compound	symmetry	functional	result
La-Rh-Ga compound LaRh2Ga2	I4/mmm, no. 139	r²SCAN	plasma frequency 4.50 eV; square root of the mean-square Fermi velocity 5.82 ×10⁵ m/s; λ × ρ_0 15.2 ×10⁻¹⁶ Ω m²; smallest intraband plasma frequency 3.47 eV; plasma frequency along the direction where it is highest 6.06 eV; resistivity–mean free path product along the best axis 8.97 ×10⁻¹⁶ Ω m²
Ba-Sr-Rh-Au compound Ba6Sr2RhAu	Fm-3m, no. 225	r²SCAN	plasma frequency 2.28 eV; square root of the mean-square Fermi velocity 3.75 ×10⁵ m/s; λ × ρ_0 36.8 ×10⁻¹⁶ Ω m²
Co-Pd-Pt compound Co3PdPt12	P4/mmm, no. 123	r²SCAN	plasma frequency 5.28 eV; square root of the mean-square Fermi velocity 4.22 ×10⁵ m/s; λ × ρ_0 8.35 ×10⁻¹⁶ Ω m²; smallest intraband plasma frequency 4.84 eV; plasma frequency along the direction where it is highest 5.48 eV; resistivity–mean free path product along the best axis 7.83 ×10⁻¹⁶ Ω m²
Mg-Al compound Mg3Al5	P63/mmc, no. 194	r²SCAN	plasma frequency 5.09 eV; square root of the mean-square Fermi velocity 7.71 ×10⁵ m/s; λ × ρ_0 15.7 ×10⁻¹⁶ Ω m²; smallest intraband plasma frequency 5.06 eV; plasma frequency along the direction where it is highest 5.15 eV; resistivity–mean free path product along the best axis 15.6 ×10⁻¹⁶ Ω m²
Fe-Rh-Ir compound Fe5RhIr2	I4/mmm, no. 139	r²SCAN	plasma frequency 4.65 eV; square root of the mean-square Fermi velocity 6.16 ×10⁵ m/s; λ × ρ_0 17.8 ×10⁻¹⁶ Ω m²; smallest intraband plasma frequency 4.50 eV; plasma frequency along the direction where it is highest 4.72 eV; resistivity–mean free path product along the best axis 17.5 ×10⁻¹⁶ Ω m²
Yb-Pd-In compound Yb2Pd6In13	C2/m, no. 12	r²SCAN	plasma frequency 3.86 eV; square root of the mean-square Fermi velocity 6.07 ×10⁵ m/s; λ × ρ_0 21.1 ×10⁻¹⁶ Ω m²; smallest intraband plasma frequency 2.45 eV; plasma frequency along the direction where it is highest 5.24 eV; resistivity–mean free path product along the best axis 11.9 ×10⁻¹⁶ Ω m²
La-Sc compound LaSc3	Imm2, no. 44	r²SCAN	plasma frequency 2.16 eV; square root of the mean-square Fermi velocity 1.80 ×10⁵ m/s; λ × ρ_0 20.7 ×10⁻¹⁶ Ω m²; smallest intraband plasma frequency 1.82 eV; plasma frequency along the direction where it is highest 2.45 eV; resistivity–mean free path product along the best axis 16.8 ×10⁻¹⁶ Ω m²
Ba-Ag-Zn compound Ba2AgZn2	Amm2, no. 38	r²SCAN	plasma frequency 3.86 eV; square root of the mean-square Fermi velocity 5.36 ×10⁵ m/s; λ × ρ_0 18.4 ×10⁻¹⁶ Ω m²; smallest intraband plasma frequency 3.48 eV; plasma frequency along the direction where it is highest 4.20 eV; resistivity–mean free path product along the best axis 16.1 ×10⁻¹⁶ Ω m²